We ran PBEsol on SmLaRh$_2$Ni$_2$ (Imm2, No. 44) and found that its energy of formation is -0.50 eV/atom.

We ran r2SCAN on ZrMoN$_2$ (P-3m1, No. 164) and found that its energy of formation is -0.94 eV/atom.